Calculated properties

- sapphire (Al2O3), silver interstitial, charge +2, spin 1/2, about Ci symmetry, nucleus: Al with 6 O at 1.79 to 2.10 Å, 2.3 Å from the atom with the most spin, mean of 2 alike: r2SCAN on HSE06 geometries quadrupole coupling eQVzz/h of ²⁷Al -1.17 MHz, net spin on the atom (in its Voronoi cell) -0.005 electrons
- monoclinic Ga2O3, silicon at the oxygen position, at the 4i position with 3 Ga nearest neighbours at 1.87 Å on average: r2SCAN distance from the Si atom to its nearest neighbour, O (charge +6) 1.75 Å, displacement of the Si atom from the lattice site (charge +6) 2.16 Å
- ordered Ga0.875Al0.125As (F-43m, #216), phosphorus at the aluminum position, ordered phase of the alloy: r2SCAN distance from the P atom to its nearest neighbour, As (charge 0) 2.44 Å, displacement of the P atom from the lattice site (charge 0) 0.17 Å
- first intermediate in the aqueous cleavage of the Si-N bond of Si(OSiH3)2(NH2)-NHSiH3 (a cluster model of silicon oxynitride) by F⁻ with NH4⁺, 3 further explicit waters, etchant at 1 mol/L, its parts already together, associative path; at this point: adduct: B3LYP-D4/C-PCM Si-N distance (bond to the leaving group) 1.737 Å, Si-F distance (new bond) 1.799 Å, angle between the new bond and the bond to the leaving group 89 degrees
- amorphous ternary oxide containing indium and gallium in a mole ratio of 1 to 5, O atom (bonded to 3 Ga; 3.67 Å from the defect) at an O vacancy (charge +2; the missing O was bonded to 3 Ga; nearest metals Ga at 2.0 Å, Ga at 2.0 Å, Ga at 2.3 Å, Ga at 2.8 Å and Ga at 3.0 Å): LAK on r2SCAN geometries (remark: such values missed their lab check; a learned potential made the glass) quadrupole coupling C_Q of ¹⁷O 4.71 MHz
- gaseous P(OMe), name: methoxophosphorus: G0W0@ωB97X-D3(BJ)//ωB97X-D3(BJ) (remark: not checked against measurements) binding energy of occupied level 7 (counted from the highest, with levels of like energy grouped) 15.3 eV, binding energy of occupied level 8 (counted from the highest, with levels of like energy grouped) 16.2 eV, binding energy of occupied level 9 (counted from the highest, with levels of like energy grouped) 16.4 eV, binding energy of occupied level 10 (counted from the highest, with levels of like energy grouped) 18.6 eV, binding energy of occupied level 11 (counted from the highest, with levels of like energy grouped) 19.3 eV, binding energy of occupied level 12 (counted from the highest, with levels of like energy grouped) 23.5 eV
- pristine Ta(110), Cl atom (in ClH2Si; bonded to Si) of the adsorbed product of the step SiH2Cl2 → SiH2Cl* + Cl*, surface coverage 0.81 nm⁻²: r2SCAN ΔSCF on r2SCAN+rVV10 geometries (remark: its lab check passed, but had no case like this; the product may have lower forms) core-level Cl 2p3/2 binding energy (from the Fermi level, calibrated to one measured line) 199.14 eV
- gas-phase dissociative ionization e⁻ + VCl3(OtBu) → VCl3 + OtBu⁺ (rearranged) + 2 e⁻: PBE0-D3(BJ)//ωB97X-D3(BJ) (remark: not checked against measurements) thermochemical threshold energy at 0 K 9.23 eV
- B on Si's site near the interface of SiO2 on Si(001) (model 3), Si side of interface 1, d = 3.5 Å: HSE06 (remark: one site in one model; one charge is only metastable; this method missed its lab check) transition level above valence band of Si (0/-1) -0.04 eV
- hexagonal GaN, zinc–indium complex (Zn_Ga–In_Ga), charge 0, spin 1/2, about Cs symmetry, nucleus: Zn with 4 N at 1.98 to 2.13 Å, part of the defect, 2.13 Å from the atom with the most spin: PBEsol on HSE06 geometries (remark: the isotropic part lacks core polarization) isotropic ⁶⁷Zn hyperfine coupling a -15.2 MHz, axial ⁶⁷Zn hyperfine coupling b (A∥ = a + 2b) 4.70 MHz
- amorphous indium gallium zinc oxide with an atomic ratio of In:Ga:Zn = 5:1:6, O atom (of those within 4 Å) whose 1s level changes most at an O vacancy (charge 0): r2SCAN with half a core hole (remark: such values missed their lab check; a learned potential made the glass; some sites may ionize in a larger cell; some sites include a lasting rearrangement of the glass) scatter (1σ) of the shift of the centroid of the O K-edge absorption (over 26 sites) 0.24 eV, shift of the centroid of the O K-edge absorption (relative to the same atom without the defect, mean over the 3 sites where it's bonded to 1 Ga and 3 Zn) 0.00 eV, shift of the centroid of the O K-edge absorption (relative to the same atom without the defect, mean over the 3 sites where it's bonded to 2 In, 1 Ga and 1 Zn) -0.34 eV, shift of the centroid of the O K-edge absorption (relative to the same atom without the defect, mean over the 5 sites where it's bonded to 1 In and 3 Zn) -0.11 eV
- NbSi2 (P6222), dissolved Rh, rich limits set by the pure elements or spontaneous vacancies, ignoring other compounds: r2SCAN (remark: this method missed its lab check) equilibrium activation energy of diffusion by Si vacancies, from its most stable site (Nb-rich) 2.11 eV, equilibrium activation energy of diffusion by Si vacancies, from its most stable site (Si-rich) 4.59 eV
- bare Ti(0001), reaction NH3 → NH2* + H* (dissociative adsorption), 1.19 nm² cell: rev-vdW-DF2//r2SCAN+rVV10 (remark: not checked against measurements; its electronic state is in doubt; r2SCAN+rVV10's magnetism here may be an artefact) adsorption energy before reaction (negative if bound) -1.15 eV, reaction energy (from the separated reactants to the product) -2.49 eV, reaction energy (from the separated reactants to the product, at the best site found) -2.85 eV
- aqueous conversion of [Fe(NH2OH)2(H2O)4]²⁺ (octahedral, quintet, ligand bound by 1 O on N and 1 amine N, protonated at O on N and amine N) to [Fe(NH2OH)2(H2O)3]²⁺ (trigonal bipyramidal, quintet, ligand bound by 2 O on N, protonated at amine N ×2), balanced by liquid water; ligand, in any protonation state: hydroxylamine: r2SCAN-D4/SMD//B3LYP-D4 with no outer waters (remark: not checked against measurements) standard Gibbs energy change at 25 °C 17.1 kJ/mol
- dissociation equilibrium [Y(NO3)(H2O)7]²⁺ ⇄ H⁺ + [Y(NO3)(OH)(H2O)5]⁺ + H2O in aqueous medium, ligand, in any protonation state: nitrate: r2SCAN-D4/SMD//B3LYP-D4 with 12 explicit outer waters (remark: the same calculation in ωB97M-V/SMD missed its lab check; the method's mean absolute error on like measurements is 2.6 log units) pKa at 25 °C 5.3
- Si2Cl6(ads) on Mo3Si(110) (Si-term., 3.0 PF3/nm² preadsorbed), 1.35 nm² surface supercell: r2SCAN+rVV10//rev-vdW-DF2 (remark: the same calculation in rev-vdW-DF2 missed its lab check on clean surfaces; it binds differently on the clean surface) change in adsorption energy from the clean surface (positive if weaker) 0.04 eV